Relaxed structures from a DFT study of the reaction SiH3Cl* → SiH2Cl* + H* on Ru/Si-terminated CsCl-type RuSi(110) precovered with 7.2 Cl per nm²

They can include metastable forms and reference structures, such as a clean host or a free molecule. Learned potentials proposed many of the starting structures, and made any amorphous part.

A slab (Cl7Ru32Si32), relaxed in rev-vdW-DF2 with the first 32 atoms held:
71
Lattice="10.1525 0 0 -3.3842 9.5719 0 0 0 22.5" pbc="T T F"
Ru 0.846 1.196 6
Si 3.384 1.196 6
Ru 5.922 1.196 6
Si 8.46 1.196 6
Si 0 3.59 6
Ru 2.538 3.59 6
Si 5.076 3.59 6
Ru 7.614 3.59 6
Ru -0.846 5.982 6
Si 1.692 5.982 6
Ru 4.23 5.982 6
Si 6.768 5.982 6
Si -1.692 8.375 6
Ru 0.846 8.375 6
Si 3.384 8.375 6
Ru 5.922 8.375 6
Si 0 0 8.072
Ru 2.538 0 8.072
Si 5.076 0 8.072
Ru 7.614 0 8.072
Ru -0.846 2.393 8.072
Si 1.692 2.393 8.072
Ru 4.23 2.393 8.072
Si 6.768 2.393 8.072
Si -1.692 4.786 8.072
Ru 0.846 4.786 8.072
Si 3.384 4.786 8.072
Ru 5.922 4.786 8.072
Ru -2.538 7.179 8.072
Si 0 7.179 8.072
Ru 2.538 7.179 8.072
Si 5.076 7.179 8.072
Ru -0.846 5.969 10.028
Ru 0.86 8.415 10.042
Ru 0.839 1.246 10.087
Ru 5.928 1.215 10.095
Ru 2.553 3.63 10.084
Ru 7.64 3.574 10.087
Ru 4.255 5.992 10.089
Ru 5.955 8.388 10.097
Si 3.369 1.223 10.164
Si 8.447 1.177 10.178
Si -0.009 3.601 10.239
Si 5.111 3.6 10.18
Si 1.627 5.982 10.178
Si 6.816 5.977 10.176
Si -1.644 8.368 10.197
Si 3.366 8.354 10.168
Ru 2.589 0.053 12.124
Ru 4.215 2.444 12.09
Ru 5.952 4.871 12.138
Ru 2.398 7.108 12.141
Ru -2.431 7.179 12.096
Ru 4.189 9.501 12.103
Ru 9.248 2.311 12.209
Si 3.481 4.728 12.236
Ru 0.807 4.817 12.182
Si 5.009 7.153 12.155
Si 1.656 9.443 12.167
Si 6.73 2.348 12.288
Si 6.729 9.509 12.307
Si 1.647 2.394 12.366
Si -1.644 4.816 12.474
Si -0.058 7.26 12.865
Cl 2.53 5.473 14.184
Cl 2.191 1.316 14.315
Cl 5.609 1.963 14.267
Cl 6.719 8.371 14.271
Cl 7.192 4.891 14.355
Cl 9.111 2.135 14.557
Cl -0.076 7.321 14.975
